First-principles data

With TASK on r2SCAN geometries, we obtain for cubic ZnS (F-43m) containing 1.6×10²¹ cm⁻³ substitutional In on Zn sites (6.25% site fraction) (periodically repeated neutral dopants, lattice constants fixed at the undoped r2SCAN values, no SOC) (remark: not checked against measurements) a theoretical mean energy of the majority-spin In s level in the gap above the valence band edge of 2.80 eV, a theoretical minimum energy of the majority-spin In s impurity band in the band gap, measured from the valence-band edge of 2.67 eV, a theoretical upper band edge of the in-gap In s level (majority spin) above the VB edge of 2.84 eV, a fractional occupation of the majority-spin In s level within the gap of 100 % and an In projection of the majority-spin In s-like in-gap band of 37 %.